First-principles data

Calculations on orthorhombic AlKRbF₅ in Pmmm, No. 47 with hybrid DFT (HSE06) yield a theoretical largest gap near EF of 8.495 eV and a theoretical energy gap between occupied and unoccupied states of 8.495 eV.
With hybrid DFT (HSE06), we obtain for rhombohedral ordered Sn₀.₅Ge₀.₅S₀.₂₅Te₀.₇₅ in R3m, No. 160 a theoretical largest gap near EF of 0.601 eV and a theoretical energy gap between occupied and unoccupied states of 0.601 eV.
With WC, we obtain for tetragonal CdCu₂GeTe₄ in I4̄2m, No. 121 a theoretical largest gap near EF of 0.309 eV and a theoretical energy gap between occupied and unoccupied states of 0.000 eV.
Calculations on monoclinic InNaK₂P₂ in C2/c, No. 15 with MGGAC yield a theoretical largest gap near EF of 2.269 eV and a theoretical energy gap between occupied and unoccupied states of 2.269 eV.
Calculations on tausonite (strontium titanate) with r2SCAN+rVV10 yield a theoretical largest gap near EF of 2.265 eV and a theoretical energy gap between occupied and unoccupied states of 2.265 eV. Experimentally, SrTiO3 (Pm-3m) has a band gap of 3.25 eV (perovskite, indirect).
With DD-r2SCANH, we obtain for rhombohedral PbFrF₃ in R3c, No. 161 a theoretical largest gap near EF of 5.975 eV and a theoretical energy gap between occupied and unoccupied states of 5.975 eV.
Calculations on neutral antisite zinc on the cadmium sublattice in tetragonal ordered Mg₀.₂₅Cd₀.₅Zn₀.₂₅Se in P4̄2m, No. 111 (supercell of 32 atoms) with WC yield a theoretical largest gap near EF of 1.146 eV and a theoretical energy gap between occupied and unoccupied states of 1.146 eV.
Calculations on SrYAuSe3 in Cmcm with DD-r2SCANH+SOC yield a theoretical largest gap near EF of 2.242 eV and a theoretical energy gap between occupied and unoccupied states of 2.242 eV.
With DSH, we obtain for Ba4CeMn3O12 in R-3m (remark: not the ground state) a theoretical largest gap near EF of 4.441 eV, a theoretical energy gap between occupied and unoccupied states of 4.441 eV and a largest atomic spin magnetic moment of 3.228 μB.
With hybrid DFT (HSE06), we obtain for a neutral selenium-site vacancy (site 1 of 2) in trigonal ordered ZnS₀.₆₂₅Se₀.₂₅Te₀.₁₂₅ in P3m1, No. 156 (supercell of 48 atoms) a theoretical largest gap near EF of 1.074 eV and a theoretical energy gap between occupied and unoccupied states of 1.074 eV.
Calculations on monoclinic CdAuCsSe₂ in C2/m, No. 12 with DFT (PBEsol) yield a theoretical largest gap near EF of 1.690 eV and a theoretical energy gap between occupied and unoccupied states of 1.690 eV.
Calculations on zinc at the chromium position in tetragonal Cr₂MgTe₄ in I4₁/amd, No. 141 (1-in-8 replacement) with B3PW91 yield a theoretical largest gap near EF of 0.635 eV, a theoretical energy gap between occupied and unoccupied states of 0.000 eV, a total spin magnetic moment of the cell of 20 μB and a largest atomic spin magnetic moment of 3.267 μB.